| formula | system | functional | remark | change in the ideal tensile strength from the perfect crystal's (that being pulled the same way in its smallest cell) [%] |
|---|---|---|---|---|
| the (10-12)[1-210] symmetric tilt grain boundary in hcp Ru | pulled along its normal at 0 K with the lateral lattice held, 32-site bicrystal 2.7 Å across at its narrowest with boundaries 13 Å apart | PBEsol | not checked against measurements; too small to tell from the scatter between runs | -5.1 |